Computed values

* ZnPtHf4 (Cmmm): MACE-MPA-0 (machine-learned potential) energy of formation -0.46 eV/atom
* Mg2SrP2O8 (P-3): DFT-PBEsol energy of formation -2.77 eV/atom
* SnCdAgNaS4 (I-4): PBEsol+D3 (remark: doubtful: it includes the strain energy of another functional's geometry) energy of formation -0.61 eV/atom
* Hf4Al2CB (P-3m1): DFT (r2SCAN) energy of formation -0.60 eV/atom
* SeO2 (Aea2): r²SCAN+rVV10 energy of formation -0.61 eV/atom; vs observed: SeO2 (P42/mbc): formation enthalpy -230 kJ/mol (298 K)
* ordered Rb0.5K0.5O (C2/c): MACE-MPA-0 (machine-learned potential) energy of formation -1.14 eV/atom
* InYSe2 (R3m): SevenNet-l3i5 (machine-learned potential) energy of formation -1.27 eV/atom
* Al5Cu (P-62m): hybrid DFT (HSE06) energy of formation 0.03 eV/atom
* Ca2AsN3 (Cmc2_1): PBEsol+D3(BJ) (remark: doubtful: it includes the strain energy of another functional's geometry) energy of formation -0.78 eV/atom
* ordered CuBr0.5I0.5 (P4_2cm): r²SCAN+D3(BJ) energy of formation -0.29 eV/atom
* Sn2HfS4Se2 (P-3m1): PET-OMat-S+D3(BJ) (machine-learned potential) energy of formation -0.86 eV/atom
* ZnSb2S (R3m): PBEsol+D3 energy of formation -0.25 eV/atom
* Ti3Ta2HfN6 (P-6m2): optB86b-vdW energy of formation -1.67 eV/atom
* ZnSi3 (P-6m2): SCAN energy of formation 0.54 eV/atom
* AlIr3Ti2 (P4/mmm): DFT-PBEsol energy of formation -0.91 eV/atom
* Cu2La6SiGeSe14 (P3): PET-MAD-S 1.6 (machine-learned potential) energy of formation -1.67 eV/atom
* ordered Ca2Sb0.5As0.5 (P4/mmm): PET-OMat-S (machine-learned potential) energy of formation -0.84 eV/atom
* Sn3Ge2CPb2 (R3m): SCAN+rVV10 (remark: doubtful: it includes the strain energy of another functional's geometry) energy of formation 0.48 eV/atom
* Ta2TiFe3Co3Si3 (Imm2): PET-OMat-S (machine-learned potential) energy of formation -0.50 eV/atom
* AlRhMo6 (Pm-3): hybrid DFT (HSE06) energy of formation -0.10 eV/atom
* GaZn2V (P4/mmm): vdW-DF2 energy of formation 0.02 eV/atom
* CoLaP (I4_1md): DFT (r2SCAN) (remark: doubtful: a missing or small moment may come from starting with too little spin, or none) energy of formation -0.99 eV/atom
* Ga3Ir3Ti2HfMg3 (Imm2): revTPSS (remark: doubtful: it includes the strain energy of another functional's geometry) energy of formation -0.57 eV/atom
* NaSr2AcTeSe3 (Pm): DFT (r2SCAN) energy of formation -2.09 eV/atom